Calculated properties

At the DFT-r2SCAN level, an O atom (bonded to 1 In and 2 Ga; 3.80 Å from the defect) at an O vacancy holding one H (charge +1; as H on metal; the missing O was bonded to 1 In, 1 Ga and 1 Zn; nearest metals Ga at 1.9 Å, In at 2.1 Å, Zn at 2.2 Å, Ga at 3.5 Å and Zn at 3.6 Å) in amorphous In-Ga-Zn oxide (In:Ga:Zn = 1:4:1) (remark: such values missed their lab check; a learned potential made the glass) shows a ¹⁷O quadrupole coupling C_Q (eQV_zz/h) of 4.82 MHz and a quadrupolar asymmetry of 0.25.

At the optB88-vdW//rev-vdW-DF2 level, the reaction Ni(tmeda)Cl2* → Ni(tmeda)Cl* + Cl* on Al/Ni-terminated NiAl(110) precovered with 5.5 C2H5 per nm² (1.64 nm² cell, tmeda: tetramethylethylenediamine) (remark: the same calculation in rev-vdW-DF2 missed its lab check on clean surfaces' barriers; the layer has a lower arrangement that the search missed; the saddle has no imaginary mode on a rigid slab; the layer rearranges into a higher form than its reference, and a lower one may exist; the search may have missed a lower arrangement of the layer; it binds differently on the clean surface) shows an ETS(covered) − ETS(clean), both relative to the gas phase of 0.72 eV.